First-principles data

amorphous InGaZnO4 of low density (4.75 g/cm³), O atom (bonded to 1 Ga and 2 Zn; 3.64 Å from the defect) at interstitial H (charge -1; as a hydroxyl; nearest metals Zn at 2.5 Å, In at 2.9 Å, Ga at 3.3 Å, Ga at 3.4 Å and Zn at 3.6 Å) by HSE06 on r2SCAN geometries (remark: such values missed their lab check; a learned potential made the glass; it may ionize in a larger cell; metals trap two of the electrons, and in HSE06 such forms are almost never as stable as charge +1) -> C_Q (e²qQ/h) of ¹⁷O 5.70 MHz
amorphous mixed oxide of indium, gallium and zinc in the atomic proportions 1:3:2, O atom (bonded to 2 In, 1 Ga and 1 Zn; 2.91 Å from the defect) at an O vacancy holding one H (charge -1; as H on metal; the missing O was bonded to 1 In, 1 Ga and 1 Zn; nearest metals Zn at 1.5 Å, Ga at 1.6 Å, In at 2.4 Å, Ga at 3.1 Å and Zn at 3.3 Å) by HSE06 on r2SCAN geometries (remark: such values missed their lab check; a learned potential made the glass; the structure isn't a minimum in HSE06; metals trap two of the electrons, and in HSE06 such forms are almost never as stable as charge +1) -> C_Q (e²qQ/h) of ¹⁷O 2.58 MHz
amorphous mixed oxide of indium, gallium and zinc in the atomic proportions 4:2:3, O atom (bonded to 3 In and 1 Zn; 3.44 Å from the defect) at interstitial H (charge -1; as a hydroxyl; nearest metals Zn at 2.6 Å, In at 2.6 Å, In at 2.7 Å, Ga at 2.8 Å and Ga at 3.1 Å) by LAK on r2SCAN geometries (remark: such values missed their lab check; a learned potential made the glass; it may ionize in a larger cell; metals trap two of the electrons, and in HSE06 such forms are almost never as stable as charge +1) -> C_Q (e²qQ/h) of ¹⁷O 3.81 MHz
amorphous mixed oxide of indium, gallium and zinc in the atomic proportions 1:3:6, O atom (bonded to 4 Zn; 2.53 Å from the defect) at interstitial H (charge -1; as H on metal; nearest metals Ga at 1.6 Å, Zn at 2.0 Å, Zn at 2.1 Å, Zn at 3.2 Å and Zn at 3.3 Å) by LAK on r2SCAN geometries (remark: such values missed their lab check; a learned potential made the glass; usually not the lowest form at this charge) -> C_Q (e²qQ/h) of ¹⁷O 1.50 MHz
a-In-Ga-O (cation ratio In:Ga = 1:1), O atom (bonded to 3 In and 1 Ga; 2.65 Å from the defect) at an O vacancy holding one H (charge -1; as H on metal; the missing O was bonded to 3 In and 1 Ga; nearest metals Ga at 1.7 Å, In at 1.8 Å, In at 2.5 Å, Ga at 3.6 Å and Ga at 3.7 Å) by HSE06 on r2SCAN geometries (remark: such values missed their lab check; a learned potential made the glass; metals trap two of the electrons, and in HSE06 such forms are almost never as stable as charge +1) -> C_Q (e²qQ/h) of ¹⁷O -2.06 MHz
amorphous In-Ga-Zn oxide (In:Ga:Zn = 3:2:1), O atom (bonded to 1 In and 3 Ga; to 1 In and 2 Ga without the defect; 3.09 Å from the defect) at interstitial H (charge -1; as H on metal; nearest metals Ga at 1.6 Å, In at 2.5 Å, In at 2.7 Å, Ga at 3.2 Å and Ga at 3.3 Å) by HSE06 on r2SCAN geometries (remark: such values missed their lab check; a learned potential made the glass; usually not the lowest form at this charge; includes a lasting rearrangement of the glass) -> C_Q (e²qQ/h) of ¹⁷O -3.04 MHz
a-Ga-Zn-O (cation ratio Ga:Zn = 1:2), O atom (bonded to 1 Ga and 2 Zn at 1.82 to 1.96 Å), defect-free, melt-quenched sample 1 by HSE06 on r2SCAN geometries (remark: such values missed their lab check; a learned potential made the glass) -> C_Q (e²qQ/h) of ¹⁷O 4.72 MHz
amorphous mixed oxide of indium, gallium and zinc in the atomic proportions 1:2:1, O atom (neighbours Ga at 1.83 Å (which has 4 O), Ga at 1.91 Å (4 O), Zn at 2.02 Å (4 O); 2.09 Å from the defect) at an O vacancy holding one H (charge +1; as H on metal; the missing O was bonded to 1 In, 2 Ga and 1 Zn; nearest metals Ga at 1.8 Å, Ga at 2.1 Å, In at 2.2 Å, Zn at 2.4 Å and Zn at 3.6 Å) by HSE06 on r2SCAN geometries (remark: such values missed their lab check; a learned potential made the glass) -> C_Q (e²qQ/h) of ¹⁷O 6.08 MHz, asymmetry η$_{Q}$ of the quadrupole coupling tensor 0.55
amorphous mixed oxide of indium, gallium and zinc in the atomic proportions 2:1:1, O atom (bonded to 1 In, 1 Ga and 2 Zn at 1.89 to 2.47 Å), defect-free, melt-quenched sample 6 by LAK on r2SCAN geometries (remark: such values missed their lab check; a learned potential made the glass) -> C_Q (e²qQ/h) of ¹⁷O 4.34 MHz
a-In-Ga-O (cation ratio In:Ga = 3:1), O atom (bonded to 2 In and 1 Ga; 2.15 Å from the defect) at an O vacancy holding two H (charge +2; as one H on metal and a hydroxyl; the missing O was bonded to 1 In and 2 Ga; nearest metals In at 1.8 Å, Ga at 1.8 Å, Ga at 2.7 Å, Ga at 2.9 Å and Ga at 3.5 Å) by r²SCAN (remark: such values missed their lab check; a learned potential made the glass) -> C_Q (e²qQ/h) of ¹⁷O 4.50 MHz, asymmetry η$_{Q}$ of the quadrupole coupling tensor 0.09
amorphous In-Ga-Zn oxide (In:Ga:Zn = 10:1:1), O atom (bonded to 3 In and 1 Zn at 2.01 to 2.16 Å), defect-free, quenched sample 1 by r²SCAN (remark: such values missed their lab check; a learned potential made the glass) -> C_Q (e²qQ/h) of ¹⁷O 3.09 MHz, asymmetry η$_{Q}$ of the quadrupole coupling tensor 0.45
amorphous In-Ga-Zn oxide (In:Ga:Zn = 3:1:1), O atom (bonded to 2 In and 2 Ga at 1.86 to 2.31 Å), defect-free, quenched sample 4 by r2SCAN with semicore states (remark: such values missed their lab check; a learned potential made the glass) -> C_Q (e²qQ/h) of ¹⁷O -2.42 MHz